K2ZnI4 (P2_1/m); r2SCAN+rVV10; net magnetic moment μ 0.00 μB/atom